Computed values

Crystal  Space group  Functional  Result
tetragonal B2 Ge1 Mn5  I4/mcm  PBEsol+DMFT at 600 K with a fixed double counting  magnetic ions' share of the states at the poorer edge of the gap by DMFT, taken as 0 if there is no gap or a wide band sets it 0.00 %; mean lasting moment of the Mn atoms by DMFT 1.65 μB
orthorhombic B6 Ti5  Cmmm  r²SCAN  formation energy -0.95 eV/atom